Simulation summary

| compound | symmetry | functional | result |
|---|---|---|---|
| tetragonal Ca1 Mg9 Rh2 | I41/amd, no. 141 | r2SCAN meta-GGA | average Bader volume per Ca atom 17.8 Å^3; average Bader volume per Mg atom 12.7 Å^3; average Bader volume per Rh atom 61.1 Å^3 |
| orthorhombic Cu2 Sc1 Y1 | Amm2, no. 38 | r2SCAN meta-GGA | average Bader volume per Y atom 16.8 Å^3; average Bader volume per Sc atom 13.3 Å^3; average Bader volume per Cu atom 24.2 Å^3 |
| orthorhombic Ga1 Sc1 Sr2 Te5 | Cmc21, no. 36 | r2SCAN+rVV10 | average Bader volume per Sr atom 20.5 Å^3; average Bader volume per Sc atom 12.1 Å^3; average Bader volume per Ga atom 17.3 Å^3; average Bader volume per Te atom 43.2 Å^3 |
| triclinic C4H16Br3CeO4 | P-1, no. 2 | r2SCAN+rVV10 | average Bader volume per Ce atom 18.8 Å^3; average Bader volume per H atom 5.7 Å^3; average Bader volume per C atom 9.2 Å^3; average Bader volume per O atom 14.6 Å^3; average Bader volume per Br atom 37.4 Å^3 |
| HfZrPdAg | P4mm | r2SCAN meta-GGA | average Bader volume per Hf atom 16.8 Å^3; average Bader volume per Zr atom 18.1 Å^3; average Bader volume per Pd atom 20.4 Å^3; average Bader volume per Ag atom 20.1 Å^3 |
| orthorhombic Ba1 Cr10 O15 | Cmce, no. 64 | r2SCAN+U | average Bader volume per Ba atom 22.8 Å^3; average Bader volume per Cr atom 7.9 Å^3; average Bader volume per O atom 11.6 Å^3 |
| monoclinic Bi4 Ni1 Pt1 | P21/c, no. 14 | r2SCAN+rVV10 | average Bader volume per Ni atom 15.2 Å^3; average Bader volume per Pt atom 23.7 Å^3; average Bader volume per Bi atom 26.5 Å^3 |
| triclinic C12H16B2CaO6 | P-1, no. 2 | r2SCAN+rVV10 | average Bader volume per Ca atom 11.7 Å^3; average Bader volume per H atom 5.1 Å^3; average Bader volume per B atom 1.5 Å^3; average Bader volume per C atom 11.9 Å^3; average Bader volume per O atom 15.4 Å^3 |